First-principles data

| crystal | case | functional | remark | E_a(from adsorbed state, 250 °C) in the Arrhenius rate law [eV] | log10 of the pre-exponential factor for the reaction from the adsorbed state in s⁻¹ at 250 °C | log10[k(250 °C)/s⁻¹] for the adsorbed precursor state reacting | log10(k_−1/s⁻¹) for the reverse step at 250 °C | log10 of the one-way (forward) rate per site in s⁻¹ at 250 °C, with no reverse reaction |
|---|---|---|---|---|---|---|---|---|
| dried amorphous SiO2 surface exposing strained Si sites (free OH density 1.4 nm⁻²) | reaction PCl3 → PCl2* + Cl* (opening one of the surface's Si-O bonds), in-plane cell area 1.45 nm², pressure of the gas 10 Pa | transition-state theory on r2SCAN+rVV10 | this method missed its lab check on sticking probabilities; one patch of a glass that a learned potential made; the slab has a lower form | 0.43 | 11.4 | 7.3 | -1.7 | 0.2 |